Q: What does rev-vdW-DF2//r²SCAN+rVV10 give for the reaction C2F3O2* + H2O → CF3COOH + OH* at a full inhibitor layer of CF3COOH (bound by CF3COOH + OH* → C2O2F3* + H2O; 4.2 per nm²) on amorphous HfO2 with 6.7 OH per nm² (1.19 nm² cell) (remark: r2SCAN+rVV10 missed its lab check on layers' densities and losses; one patch of a glass that a learned potential made)?
A: The reaction energy before product desorption, relative to the separated reactants is 0.31 eV and the energy of the separated products relative to the separated reactants is 0.92 eV.